In the lab, unstrained MnNi3 (Pm-3m) shows an ordered moment of 3.2 μB (for Mn, ordered alloy). Within r²SCAN, L12 MnNi3 (-1% uniaxial strain along [001]) is found to have a near-Fermi-level density of states (DOS, window half-width ≈ 0.2 eV) of 0.482 states/eV per atom, an average Fermi velocity of 4.687 10⁵ m/s, a spin polarization P close to the Fermi level of -24.21 %, a largest atomic spin magnetic moment of 3.615 Bohr magnetons, a strain energy E_s of 0.588 meV/atom and a σ (uniaxial, tension positive) of -1.654 GPa.

NbMo2Se2Te4 (P3m1, trigonal) (at 3 GPa) was studied in r²SCAN+SOC, where its near-Fermi-level density of states (DOS, window half-width ≈ 0.2 eV) equals 0.442 states/eV per atom.

NaRhBr6 (R-3, rhombohedral) was studied in WC, where its near-Fermi-level density of states (DOS, window half-width ≈ 0.2 eV) equals 0.846 states/eV per atom, its Hill-averaged shear modulus G_H equals 7.40 GPa, its Hill-averaged Young's modulus equals 20.08 GPa, its elastic constant C11 equals 36.13 GPa, its elastic constant C12 equals 17.01 GPa and its elastic constant C13 equals 14.64 GPa.

TiMo2TaSi4 (Pmm2) (-3% uniaxial strain along [010]) was studied in HSE, where its near-Fermi-level density of states (DOS, window half-width ≈ 0.2 eV) equals 0.367 states/eV per atom, its strain energy E_s equals 9.501 meV/atom and its σ (uniaxial, tension positive) equals -5.808 GPa.

Within r²SCAN, Ru2CuAl (P4/mmm) is found to have a near-Fermi-level density of states (DOS, window half-width ≈ 0.2 eV) of 0.758 states/eV per atom, an isotropically averaged Drude plasma energy of 5.870 eV, an intraband plasma frequency ω_p (E ∥ ab) of 5.847 eV, a c-axis Drude plasma frequency of 5.916 eV, a direction-averaged ρλ of 7.235 10⁻¹⁶ Ω m² and an in-plane ρ_0 × λ (⊥ c) of 7.123 10⁻¹⁶ Ω m².

Zr2Co2Ag (Immm) (-0.75% biaxial strain in the (001) plane) was studied in r²SCAN, where its near-Fermi-level density of states (DOS, window half-width ≈ 0.2 eV) equals 0.561 states/eV per atom, its spin polarization P close to the Fermi level equals -0.26 %, its largest atomic spin magnetic moment equals 0.932 Bohr magnetons, its strain energy E_s equals 1.313 meV/atom and its average in-plane stress (tensile positive) equals -1.696 GPa.

Within r²SCAN, Ti4GaGe (P4/mmm, tetragonal) (on the lattice of V4GaGe) is found to have a near-Fermi-level density of states (DOS, window half-width ≈ 0.2 eV) of 0.601 states/eV per atom, an isotropically averaged Drude plasma energy of 3.158 eV, an intraband plasma frequency ω_p (E ∥ ab) of 3.137 eV, a c-axis Drude plasma frequency of 3.200 eV, a direction-averaged ρλ of 16.02 10⁻¹⁶ Ω m² and an in-plane ρ_0 × λ (⊥ c) of 16.29 10⁻¹⁶ Ω m².

Within GGA-PBEsol, Hf2WAl3 (R-3m, rhombohedral) (+3% uniaxial strain along [0001], other dimensions held) is found to have a near-Fermi-level density of states (DOS, window half-width ≈ 0.2 eV) of 0.662 states/eV per atom, a strain energy E_s of 12.62 meV/atom and a σ (uniaxial, tension positive) of 7.632 GPa.

MgVGe (P4/nmm) (at 6 GPa) was studied in LDA, where its near-Fermi-level density of states (DOS, window half-width ≈ 0.2 eV) equals 0.477 states/eV per atom.

Within LDA (VWN), MoMn2Al (Fm-3m) (-3% biaxial strain in the (001) plane) is found to have a near-Fermi-level density of states (DOS, window half-width ≈ 0.2 eV) of 0.941 states/eV per atom, an average Fermi velocity of 2.063 10⁵ m/s, a spin polarization P close to the Fermi level of -65.64 % and a largest atomic spin magnetic moment of 0.686 Bohr magnetons.

Within GGA-PBEsol, LiZrSe2 (P-3m1, trigonal) is found to have a near-Fermi-level density of states (DOS, window half-width ≈ 0.2 eV) of 0.386 states/eV per atom, an average Fermi velocity of 5.440 10⁵ m/s, an isotropically averaged Drude plasma energy of 4.165 eV, an intraband plasma frequency ω_p (E ∥ ab) of 4.845 eV, a c-axis Drude plasma frequency of 2.261 eV and a direction-averaged ρλ of 16.20 10⁻¹⁶ Ω m².

LaIr2In2 (I4/mmm, tetragonal) was studied in HISS+SOC, where its near-Fermi-level density of states (DOS, window half-width ≈ 0.2 eV) equals 0.422 states/eV per atom.

CaPdAlSi2 (I-4m2, tetragonal) (+2.4% biaxial strain in the (100) plane) was studied in LDA, where its near-Fermi-level density of states (DOS, window half-width ≈ 0.2 eV) equals 0.225 states/eV per atom.

Within GGA-PBEsol, TiHfCAs (P-6m2, hexagonal) is found to have a near-Fermi-level density of states (DOS, window half-width ≈ 0.2 eV) of 0.594 states/eV per atom, a Hill-averaged shear modulus G_H of 83.22 GPa, a Hill-averaged Young's modulus of 216.0 GPa, an elastic constant C11 of 234.8 GPa, an elastic constant C12 of 143.5 GPa and an elastic constant C13 of 137.3 GPa.

SrZrAg2Zn2 (P-3m1, trigonal) was studied in r²SCAN, where its near-Fermi-level density of states (DOS, window half-width ≈ 0.2 eV) equals 0.654 states/eV per atom, its isotropically averaged Drude plasma energy equals 4.120 eV, its intraband plasma frequency ω_p (E ∥ ab) equals 4.837 eV, its direction-averaged ρλ equals 14.83 10⁻¹⁶ Ω m² and its in-plane ρ_0 × λ (⊥ c) equals 11.00 10⁻¹⁶ Ω m².

Within AM05+U, Sc2BiO2 (I4/mmm) (on the lattice of Y2BiO2) is found to have a near-Fermi-level density of states (DOS, window half-width ≈ 0.2 eV) of 0.157 states/eV per atom.

Within MS2, Sc2Ag3 (I4/mmm, tetragonal) (at 2.5 GPa) is found to have a near-Fermi-level density of states (DOS, window half-width ≈ 0.2 eV) of 0.600 states/eV per atom.

Within SCAN, Pt4Si3Ge (R3m) (remark: doubtful) is found to have a near-Fermi-level density of states (DOS, window half-width ≈ 0.2 eV) of 0.173 states/eV per atom.

Within optB88-vdW, Ca2NiP (Amm2, orthorhombic) is found to have a near-Fermi-level density of states (DOS, window half-width ≈ 0.2 eV) of 0.677 states/eV per atom, an average Fermi velocity of 2.482 10⁵ m/s, an isotropically averaged Drude plasma energy of 2.634 eV and a direction-averaged ρλ of 22.49 10⁻¹⁶ Ω m².

TiPtHg (P4/nmm, tetragonal) was studied in HSE12s, where its near-Fermi-level density of states (DOS, window half-width ≈ 0.2 eV) equals 0.513 states/eV per atom.

Within GGA-PBEsol, ZrNb2WP4 (Pmm2, orthorhombic) (on the lattice of TaNb2WP4) is found to have a near-Fermi-level density of states (DOS, window half-width ≈ 0.2 eV) of 0.338 states/eV per atom.

Within HSE, Zr2VMo (Fm-3m, cubic) (remark: not the ground state) is found to have a near-Fermi-level density of states (DOS, window half-width ≈ 0.2 eV) of 0.703 states/eV per atom, a spin polarization P close to the Fermi level of -17.74 % and a largest atomic spin magnetic moment of 2.852 Bohr magnetons.

Within SCAN+rVV10, RaAu2Cl6 (Immm, orthorhombic) is found to have a near-Fermi-level density of states (DOS, window half-width ≈ 0.2 eV) of 0.125 states/eV per atom.

AgPdZn2 (P4/mmm) was studied in r²SCAN, where its near-Fermi-level density of states (DOS, window half-width ≈ 0.2 eV) equals 0.313 states/eV per atom, its isotropically averaged Drude plasma energy equals 8.281 eV, its intraband plasma frequency ω_p (E ∥ ab) equals 8.478 eV, its c-axis Drude plasma frequency equals 7.874 eV, its direction-averaged ρλ equals 8.076 10⁻¹⁶ Ω m² and its in-plane ρ_0 × λ (⊥ c) equals 7.904 10⁻¹⁶ Ω m².